Computed values

formula	theory	remark	thermodynamic energy threshold E_thr at 0 K [eV]
the gas-phase dissociative electron attachment e⁻ + In(OEt) → In + OEt⁻	PBE0-D3(BJ)//ωB97X-D3(BJ)	not checked against measurements	1.75
gas-phase dissociative ionization e⁻ + HfMeF2 → HfMeF + F⁺ + 2 e⁻	ωB97M-V//ωB97X-D3(BJ)	not checked against measurements; the spin-orbit correction may lower a closed shell slightly too much	24.17
gas-phase dissociative electron attachment e⁻ + InMe2(NSi2H6) → InMe(NSi2H6) + CH3⁻	B2GP-PLYP-D3(BJ)//ωB97X-D3(BJ)	not checked against measurements	2.69
gas-phase dissociative electron attachment e⁻ + PMe3 → PMe2 + CH3⁻	B2GP-PLYP-D3(BJ)//ωB97X-D3(BJ)	not checked against measurements	3.06